Simulation summary

| Compound | Symmetry | Case | Theory | Remark | Result |
|---|---|---|---|---|---|
| ZrPdCuIn | F-43m | constrained to the TiPdCuIn lattice | PET-OMat-S (machine-learned potential) | - | longitudinal wave velocity of the polycrystalline aggregate 5.062 km/s; polycrystalline transverse sound velocity 2.281 km/s; Debye temperature from elastic constants 303.3 K |
| B2 AgCd | - | (001) in-plane biaxial strain of +2.25%, no out-of-plane cell relaxation | PET-OMat-S (machine-learned potential) | without LO-TO splitting | ω_max(Γ) 108 1/cm |
| HFeOSe | Pm | under biaxial strain of -3% in the (010) plane | PBEsol | - | electronic DOS in a window of about ±0.2 eV centered on the Fermi energy 0.481 states/eV per atom; largest atomic spin magnetic moment 2.730 Bohr magnetons; total energy per atom referenced to zero strain 6.350 meV atom⁻¹; ⟨σ_∥⟩ (tension positive) -2.678 GPa |
| Zr3Au2In | P4/mmm | uniaxially strained by +2% along [001] | r2SCAN | - | avg. transverse strain ε_T -0.942 % |